crystal	space group	system	functional	remark	result
the aqueous cleavage of the Si-O bond of Si(OH)2F-OSi(OH)3 (a cluster model of SiO2) by acid hydrolysis with H3O⁺	-	3 further explicit waters, etchant at 1 mol/L, associative path	ωB97M-V/C-PCM//B3LYP-D4	this method missed its lab check; probably too high, as the hydronium must stay beside the bond	Gibbs free energy of the reactant complex relative to the separated reactants at 25 °C 27.5 kJ/mol; G_rel of the 1st TS (forming Si–O bond, 25 °C, zero at separated reactants) 69.2 kJ/mol; relative Gibbs energy of intermediate 1 (adduct, 25 °C, separated reactants = 0) 65.0 kJ/mol; relative free energy at 25 °C of the adduct formed as the second intermediate, with the sum of the isolated reactants set to zero 85.6 kJ/mol; ΔG(INT3, adduct) vs. separated reactants at 25 °C 79.6 kJ/mol; Gibbs free energy change from the separated reactants to the product complex at 25 °C 58.1 kJ/mol
TiN(100) (clean surface)	-	WCl5 adsorbed on a full inhibitor layer of acetylacetone (enol) (bound by Hacac → C5H7O2* + ½ H2; 3.4 per nm²), cell footprint 1.78 nm²	optB88-vdW//r²SCAN+rVV10	not checked against measurements; the adsorbed precursor is ionized, so this holds only at about one per cell	adsorption energy of the intact molecule, negative when bound -1.64 eV
cubic ordered Si0.5Ge0.5	F-43m	Si PKA, 144-atom simulation box at 0 K, individual trajectory at recoil energy 22.6 eV, 4 bonded Ge neighbours, impulse along [1 1 0.17] at 28° to the direction towards one of them, Si atom 3.9 Å forward along the recoil axis and 0.5 Å off it	r²SCAN molecular dynamics	-	E_pot(t = 3.64 fs) − E_pot(perfect crystal) 1.56 eV; E_pot(t = 5.53 fs) − E_pot(perfect crystal) 3.83 eV; E_pot(t = 7.56 fs) − E_pot(perfect crystal) 7.13 eV; E_pot(t = 11.11 fs) − E_pot(perfect crystal) 10.46 eV; E_pot(t = 16.4 fs) − E_pot(perfect crystal) 5.74 eV; E_pot(t = 25.16 fs) − E_pot(perfect crystal) 6.29 eV
α-quartz silica	-	(P_{Si} + N_{O}) complex, charge +1, C1 symmetry, atom: the defect's N, with 1 P and 1 Si as neighbours	DFT-r2SCAN	-	largest principal self-force constant with all other atoms frozen 51.2 eV/Å²; on-site IFC (intermediate axis, other atoms fixed) 10.4 eV/Å²; self-force constant along the softest principal axis with the rest of the lattice frozen 6.67 eV/Å²
gas-phase ligand exchange Ti(N(CH3)2)3Cp + AlH3 → TiH(N(CH3)2)2Cp + AlH2(N(CH3)2)	-	-	ωB97X-D3(BJ)	-	molar reaction entropy ΔrS at T = 298 K and p = 1 bar 17.0 J/(mol K); reaction zero-point energy change ΔE_ZPE 6.8 kJ/mol
a-InGaZnO (In:Ga:Zn = 10:1:1)	-	In atom (bonded to 6 O at 2.09 to 2.42 Å), sample 1, generated by quenching, no defect introduced	LAK on r²SCAN geometries	such values missed their lab check, which had only other elements; a learned potential made the glass	C_Q (e²qQ/h) of ¹¹⁵In 115 MHz
a free-standing (110) film of 8 cation layers cut from polar orthorhombic (Pca21) HfO2	-	polar axis c, at +3% biaxial strain, bare	one-shot HSE06 on r²SCAN+rVV10 orbitals and geometries	this method missed its lab check; the k-mesh can miss a band edge	average bulk-referenced IP of the two surfaces 6.99 eV
B–Cd pair (neutral atoms, isolated)	-	lowest electronic state found, unrestricted calculation	scalar-relativistic r²SCAN	-	expectation value of S² at a separation of 1.5 Å 3.77; expectation value of S² at a separation of 1.6 Å 3.77; expectation value of S² at a separation of 1.8 Å 0.82; expectation value of S² at a separation of 2 Å 0.86; expectation value of S² at a separation of 2.2 Å 0.84
reaction Ni(CH2CHCH2)(Cp)* → Ni(CH2CHCH2)* + (Cp)* on Ni/Si-terminated NiSi(111) precovered with 2.6 Si per nm²	-	1.16 nm² of surface per periodic cell	optB88-vdW//rev-vdW-DF2	the same calculation in rev-vdW-DF2 missed its lab check on clean surfaces' barriers; DFT didn't follow the whole path	energy barrier for the surface reaction from the adsorbed initial state 0.67 eV; Ea,app (from the gas-phase reactant) -1.13 eV
gaseous HfCpH3⁻	-	doublet, anion of: (cyclopentadienyl)trihydridohafnium	ωB97X-D3(BJ)	-	lowest integrated spin density of one terminal H on the central Hf (Hirshfeld partitioning) 0.01; highest Hirshfeld spin population ρ_spin of an individual monatomic H ligand on the central Hf 0.02
gas-phase reaction Rh(C5Me5)(cod) → Rh(cod) + C5Me5	-	cod: 1,5-cyclooctadiene	PBE0-D3(BJ)	not checked against measurements	bond dissociation enthalpy (BDE) at 298 K 373.2 kJ/mol; ΔS of reaction at T = 298 K and p = 1 bar 233 J/(mol K)
H-Si(110) surface	-	reaction GeCl4(g) + H* → GeCl3* + HCl(g) (exchange with a surface group; the two bonds swap partners) at a surface Si atom, calculated in a cell of 1.25 square nanometers	transition-state theory on HSE06-D3(BJ)//r²SCAN+rVV10	not checked against measurements	log10 of the number of barrier crossings per second per free site from the gas at 1 Torr and 400 °C -12.2; log10 of the number of barrier crossings per second per free site from the gas at 1 Torr and 600 °C -8.7; log10 of the number of barrier crossings per second per free site from the gas at 1 Torr and 800 °C -6.5; log10 of the number of barrier crossings per second per free site from the gas at 1 Torr and 1000 °C -5.0; log10 surface reaction rate constant (s⁻¹, from the adsorbed state, 400 °C) -4.1; log10 surface reaction rate constant (s⁻¹, from the adsorbed state, 600 °C) -0.1
wurtzite AlN	P63mc	interstitial Ni, neutral, 1e20 defects/cm³	HSE06 (partly with r²SCAN force constants) + T-matrix and Boltzmann transport	the same calculation in r2SCAN missed its lab check	lattice thermal conductivity perpendicular to the c axis at 300 K 152 W m-1 K-1; κL ∥ c at 300 K 155 W m-1 K-1
beta-silicon nitride	-	(P_{Si} + B_{Si}) complex, charge -1, spin 1/2, about C1 symmetry, nucleus: B with 4 N at 1.59 to 1.61 Å, part of the defect, 3.04 Å from the atom with the most spin	r²SCAN on HSE06 geometries	this charge is never the stable one; in a test radical the isotropic part was over 25% off the all-electron value	¹¹B Fermi contact term A_iso 74.9 MHz; A_dip(¹¹B) (A∥ = A_iso + 2A_dip) 6.25 MHz
Al2O3 glass	-	reaction Al-O + HF → Al-F + H-O of one molecule with one Al-O bond, for cleavage of one 1.88 Å bond selected for a low transition-state energy, where the attacked Al has 5 O neighbors and the departing O has 3 Al neighbors, with angles of 94° and 131° to the bond at that O	r²SCAN+rVV10	a learned potential made the glass	zero-point energy (ZPE) contribution to the transition state energy, referenced to the isolated molecule and the empty glass 0.02 eV
4H-SiC	P63mc	interstitial F next to interstitial F, 4H polytype, charge 0, C1 symmetry, local vibrational mode: the 2nd highest of 2, in a phonon gap	RPBE at r²SCAN's lattice	its lab check passed, but had no case like this	harmonic frequency 622 cm⁻¹
gaseous Al(NEt2)3	-	name: tris(diethylamido)aluminium	ωB97M-V//ωB97X-D3(BJ)	the ion is at best metastable	Al 3p AO contribution to the excess-electron MO (optimized anion) 47 %; Al 3s AO contribution to the excess-electron MO (optimized anion) 20 %; N 2p AO contribution to the excess-electron MO (optimized anion) 13 %; C 2p AO contribution to the excess-electron MO (optimized anion) 5 %; excess-electron orbital weight outside the occupied free-atom shells (relaxed anion) 7 %; root-mean-square (RMS) radius of the orbital occupied by the extra electron in the geometry-optimized anion 2.3 Å
bare Rh(111)	-	surface Rh atom (bonded to 9 Rh, and to Cl of the adsorbate; level with the adsorbate-free surface's top heavy atom; one of 4 alike) beside reacted SiMe2Cl2 (split into C2H6ClSi (on Rh) and Cl (on Rh)), coverage 1.01 per nm²	PBEsol ΔSCF on r²SCAN+rVV10 geometries	its lab check passed, but had no case like this; other products may be lower	Rh 3d5/2 binding energy (referenced to the Fermi level, calibrated to one measured line) 306.89 eV; Rh 3d5/2 BE shift from the substrate signal -0.32 eV
fcc calcium	Fm-3m	structure optimized with r2SCAN	PBEsol + Boltzmann transport with a constant mean free path	the same calculation in r2SCAN missed its lab check	weak-field ordinary Hall coefficient at 295 K -0.348 ×10⁻¹⁰ m³/C
hexagonal Li5Ni3N3	P-62m	-	r²SCAN + SOC	not checked against measurements	combined area of the spin-up and spin-down Fermi surfaces 26.6 Å⁻²; mean Fermi velocity vF 6.10 ×10⁵ m/s; g(EF), electronic density of states per atom at the Fermi level 0.304 states/(eV atom)
cubic yttria	Ia-3	(N_{O} + Ge_{Y}) complex, charge +4, C1 symmetry, local vibrational mode: the 4th highest of 4 found about its light atoms	DFT-r2SCAN	may lie within the host's longitudinal optical band	KE(defect N)/KE(mode) 0.69; modal KE fraction (O neighbour, 1.48 Å from defect N) 0.10; fraction of the mode's kinetic energy on a Ge atom 1.89 Å from the defect's N atom 0.07; modal KE fraction (O neighbour, 1.45 Å from defect N) 0.03; angle between ⟨110⟩ and the displacement of the defect N atom 12 °
gas-phase dissociation GaMe2(vinyl)⁻ → GaMe(vinyl) + CH3⁻	-	-	ωB97M-V//ωB97X-D3(BJ)	not checked against measurements; the ion is at best metastable	ΔE_diss(0 K) 3.15 eV
CH2N* → HCN* + H* on the Al-terminated Al3Ta(110) surface	-	-	harmonic transition-state theory on rev-vdW-DF2	this method missed its lab check on barriers; a lower minimum than the products' lies just after the saddle	lg(k_rev/s⁻¹) at 300 °C, site-normalised, unit coverages 8.2
amorphous In2O3	-	O atom (bonded to 4 In at 2.18 to 2.31 Å), defect-free, quenched sample 3	r²SCAN with semicore states	such values missed their lab check; a learned potential made the glass	oxygen-17 quadrupolar coupling C_Q -1.87 MHz
Hf2Si2O5N2 glass	-	reaction Hf-O + H2O → Hf-OH + H-O of one molecule with one Hf-O bond, at one 2.11 Å bond taken as typical, where the attacked hafnium bonds to 4 O and 2 N and the departing oxygen to 1 Si and 2 Hf, making angles of 97° and 100° with the bond	r²SCAN+rVV10	a learned potential made the glass; other bonds change too; the attacked bond doesn't fully break	change in zero-point energy on reaction (from the free molecule and the empty glass) 0.13 eV
polar orthorhombic (Pca21) HfO2 with Ti on 12.5% of the cation sites	-	stress-free, one quasi-random Hf28Ti4O64 cell, uniform polarization reversal with the polar and spacer layers swapping roles	DFT (LDA)	the same calculation in r2SCAN+rVV10 missed its lab check; real films switch at far lower fields	intrinsic Ec from the steepest slope of the path (forward) 14.9 MV/cm; intrinsic switching field from the maximum slope of the energy path, backward 14.5 MV/cm
gaseous Co(acac)3⁻	-	quartet, anion of: tris(acetylacetonato)cobalt	ωB97X-D3(BJ)	-	Hirshfeld partial charge on cobalt 0.39 e; Hirshfeld charge on each acetylacetonato ligand -0.46 e; integrated spin density on the Co atom (Hirshfeld partitioning) 2.72; Hirshfeld spin population on each acetylacetonato ligand 0.10
ZnInGaO4	R3m	As on Zn's site, ordered model, charge +1	DFT-r2SCAN	-	distance between As and its 5th closest O neighbour 2.57 Å; k_stretch(As–O) for the 5th nearest O 0.4 eV/Å²
gallium zinc oxide (amorphous, 1 Ga per 2 Zn)	-	Zn atom (bonded to 5 O and 1 H; to 5 O without the defect; 1.80 Å from the defect) at interstitial H (charge -1; as H on metal; nearest metals Ga at 1.6 Å, Zn at 1.8 Å, Zn at 2.8 Å, Ga at 2.9 Å and Ga at 2.9 Å)	DFT-r2SCAN	not checked against measurements; a learned potential made the glass; usually not the lowest form at this charge; without the cell's charged background, about 0.2 eV higher per unit of positive charge; with the core hole its sign may differ	initial-state ΔBE(Zn 1s) vs. the Zn mean in the defect-free film -0.13 eV; initial-state zinc 1s core-electron binding energy minus that of the same atom without the defect 0.26 eV
cubic W (tungsten)	Im-3m	point defect Sn_{W}	DFT-r2SCAN	-	relaxation volume in a 216-site supercell 3.6 Å³; minimum interatomic distance between the defect atom and W 2.81 Å; Q_Bader(Sn), defect atom -0.03 e
single Fe adatom on a free-standing h-BN monolayer containing a single N vacancy	-	-	rev-vdW-DF2 on r²SCAN+rVV10 geometries	not checked against measurements; leaving the opening costs more	Ea for penetration of the sheet from above, from the landing site 2.99 eV; Ea for penetration of the sheet from below, from the landing site 2.99 eV
the aqueous cleavage of the In-N bond of In(OH)F(H2O)-NHIn(OH)2(H2O) (a cluster model of InN) by HF2⁻	-	3 further explicit waters, etchant at 1 mol/L, an alternative to the lowest path found, a path on which the metal first binds the new group	PBE0-D3(BJ)/SMD//B3LYP-D4	this method missed its lab check; the metal has fewer neighbors than in many solids, so may react far more easily than its film; the metal may hold too few waters; ωB97M-V's barriers on metals are below measured ones; forms with a further bridge, which can be much lower, were left out	Gibbs free energy barrier at 25 °C (largest rise from the reactants or any preceding minimum) 71.6 kJ/mol